| Compound | Case | Functional | Remark | Point-defect segregation energy from bulk IrAl (negative if exothermic) [eV] |
|---|---|---|---|---|
| migration of the complex of substitutional Zr and a vacancy on Al sites along the Σ3 (112) symmetric tilt grain boundary about [1-10] in CsCl-structured IrAl | - | DFT (r2SCAN) | not checked against measurements | -0.86 |
| diffusion of the Ir self-interstitial along the coincidence interface of IrAl(110) with Ta-terminated WC-type TaN(0001) | matched at 9:16 surface cells, rotated by 5.9°, TaN strained by -0.4% and -4.2% | DFT (r2SCAN) | this method missed its lab check; an idealized interface | -3.41 |